First-principles data

compound & symmetry & case & functional & remark & result \\
\hline
MgAl2Si2 & P-3m1 & holes & HSE06+SOC & - & 300 K Seebeck coefficient when doped to 1e+18 carriers per cubic centimeter -18 uV/K; 300 K Seebeck coefficient when doped to 1e+19 carriers per cubic centimeter -17 uV/K; 300 K Seebeck coefficient when doped to 1e+20 carriers per cubic centimeter -12 uV/K; 300 K Seebeck coefficient when doped to 1e+21 carriers per cubic centimeter 22 uV/K \\
BaTbAgTe3 & Cmcm & for T = 300 K & r2SCAN+rVV10 & - & frequency at 50% cumulative lattice thermal conductivity for 100 nm grains 36 cm^-1; frequency at 90% cumulative lattice thermal conductivity for 100 nm grains 92 cm^-1 \\
Al(IO3)3 & P63 & at 600 K & r²SCAN & - & cubic force at classical thermal amplitudes (% of harmonic) 22; % of heat-carrying phonon scattering from 4ph processes 13; percent of lattice heat conduction due to interband phonon tunneling 32 \\
Ta4NiP & P4/mcc & - & r²SCAN & - & vibrational Helmholtz free energy at 50 K 34 meV per atom; vibrational Helmholtz free energy at 100 K 31 meV per atom; vibrational Helmholtz free energy at 200 K 13 meV per atom; vibrational Helmholtz free energy at 298 K -15 meV per atom; vibrational Helmholtz free energy at 600 K -143 meV per atom; vibrational Helmholtz free energy at 1000 K -373 meV per atom \\
LiLa2TaO6 & P2_1/c & - & r²SCAN & without LO-TO splitting & maximum zone-center phonon frequency (no LO-TO splitting) 737 cm^-1 \\
MnIn2GaO6 & P1 & - & r2SCAN+U and HSE06 & - & longitudinal e_max 1.96 C/m2; max. longitudinal piezo coefficient d 10.1 pC/N; maximum shear piezoelectric charge constant 12.0 pC/N; abs(dh) 7.1 pC/N; highest longitudinal piezoelectric coefficient g 58.6 mV m/N; highest thickness coupling coefficient k_t² 9.8 % \\
CaSn2O5 & P-1 & conduction electrons & HSE06+SOC & - & 600 K Seebeck coefficient when doped to 1e+18 carriers per cubic centimeter -442 uV/K; 600 K Seebeck coefficient when doped to 1e+19 carriers per cubic centimeter -249 uV/K; 600 K Seebeck coefficient when doped to 1e+20 carriers per cubic centimeter -91 uV/K \\
3R-CuInO2 & - & for T = 600 K & r²SCAN & - & Λ_median of heat-carrying phonons 61 nm; median heat-carrier speed 2.8 km s⁻¹; median lifetime of the phonons responsible for heat conduction 17 ps \\